Simulation summary

HgGaAlS3Se (space group P1)
functional: DFT (PBEsol)
enthalpy of formation: -0.68 eV per atom

In5PAs2Sb2 (space group C2/m)
functional: PET-OMat-S (machine-learned potential)
enthalpy of formation: 0.01 eV per atom

TiNb5 (space group C2/m)
functional: PET-MAD-S 1.6 (machine-learned potential)
enthalpy of formation: 0.00 eV per atom

La2Ni2Ga (space group Immm)
functional: DFT (PBEsol)
enthalpy of formation: -0.47 eV per atom

Rh3In4 (space group R-3m)
functional: DFT-LDA
remark: doubtful: it includes the strain energy of another functional's geometry
enthalpy of formation: -0.41 eV per atom

YTiP2 (space group R-3m)
functional: DFT-LDA
enthalpy of formation: -1.43 eV per atom

K2MgSiS4 (space group I-42m)
functional: r2SCAN+D3(BJ)-ATM+SOC
enthalpy of formation: -1.44 eV per atom

NaGaS2 (space group P-3m1)
functional: rSCAN
enthalpy of formation: -1.03 eV per atom

Ca2PdIn (space group P4/mmm)
functional: OFR2
enthalpy of formation: -0.54 eV per atom

CaAlGeH (space group P3m1)
functional: r2SCAN meta-GGA
enthalpy of formation: -0.55 eV per atom

SrTiF5 (space group C2/c)
functional: r2SCAN+rVV10
enthalpy of formation: -3.93 eV per atom

InAsO4 (indium orthoarsenate) (space group I41/a)
functional: MACE-MPA-0 (machine-learned potential)
enthalpy of formation: -1.51 eV per atom
lab value: InAsO4 (phase not stated): formation enthalpy = -233.8 kcal/mol (298 K)

ScCu2Si2 (space group I4/mmm)
functional: HSE06 hybrid DFT
remark: doubtful: it includes the strain energy of another functional's geometry
enthalpy of formation: -0.52 eV per atom

Ca3Cd2Sb4 (space group C2/m)
functional: DFT (PBEsol)
enthalpy of formation: -0.68 eV per atom

SrPbV2O8 (space group P-3)
functional: rSCAN
remark: doubtful: it includes the strain energy of another functional's geometry
enthalpy of formation: -2.35 eV per atom

Zr2TaNbGe2 (space group Immm)
functional: r2SCAN+SOC
enthalpy of formation: -0.75 eV per atom